Computed values

atomic S adsorbed on α-cristobalite SiO2(101) with 2.4 OSiMe3 and 2.4 OH per nm², coverage 0.61 per nm² by r2SCAN+rVV10 (remark: distant slab atoms move, so it may depend on the cell's size; one of several forms of this termination; at best metastable, as a reacted form is lower in r2SCAN+rVV10) -> shortest adsorbate–surface S–O distance 1.81 Å, closest H···S hydrogen-bonding contact, surface O-H as donor 2.16 Å
low-density amorphous InGaZnO4 (5.24 g/cm³), O atom (bonded to 1 In and 2 Ga; 2.84 Å from the defect) at an O vacancy holding one H (charge -1; as H on metal; the missing O was bonded to 2 Ga and 1 Zn; nearest metals Ga at 1.7 Å, Ga at 1.8 Å, Zn at 3.1 Å, Zn at 3.3 Å and In at 3.4 Å) by r2SCAN (remark: such values missed their lab check; a learned potential made the glass; metals trap two of the electrons, and in HSE06 such forms are almost never as stable as charge +1) -> nuclear quadrupole coupling constant C_Q of ¹⁷O 4.39 MHz, η_Q 0.57
an adlayer of atomic Zn on Ru(0001), 1.02 nm² cell by rev-vdW-DF2 (remark: not checked against measurements; lies above a mixture of thinner and denser layers in rev-vdW-DF2) -> average chemisorption or physisorption energy per adsorbate at 3.9 per nm², negative if bound -1.71 eV, average chemisorption or physisorption energy per adsorbate at 5.9 per nm², negative if bound -1.72 eV, average chemisorption or physisorption energy per adsorbate at 7.9 per nm², negative if bound -1.76 eV, average chemisorption or physisorption energy per adsorbate at 9.8 per nm², negative if bound -1.77 eV, average chemisorption or physisorption energy per adsorbate at 11.8 per nm², negative if bound -1.82 eV, average chemisorption or physisorption energy per adsorbate at 13.8 per nm², negative if bound -1.85 eV
1L-MoS2 after adsorption of 11.5 O/nm², reaction H2O(g) → O(surface) + H2(g), 1.40 nm^2 surface supercell by rev-vdW-DF2//r2SCAN+rVV10 (remark: not checked against measurements; a rebuilt layer, which a real surface needn't reach) -> cumulative average reaction energy up to this coverage, starting from zero 1.22 eV